Simulation summary

Calculations on a substitutional Pt dopant neighboring a substitutional Sn dopant in diamond cubic Si (Fd3̄m, cubic) (charge -1, spin 1/2, about C1 symmetry, nucleus: Pt with 3 Si at 2.31 Å and 1 Sn at 2.56 Å, part of the defect and with the most spin) with r2SCAN on HSE06 geometries (remark: transition-metal guests' couplings missed their lab check; sensitive to the k-mesh; rough, as it's sensitive to the k-mesh; the orbital term is left out, and may be large; in a test radical the isotropic part was over 25% off the all-electron value) yield an anisotropic ¹⁹⁵Pt hyperfine coupling constant b (A∥ = a + 2b) of 259 MHz.